MVS predicts that rhombohedral tungsten diboride (WB₂) [R3̄m] has a density of states within about 0.4 eV of the Fermi energy of 0.265 states/eV per atom.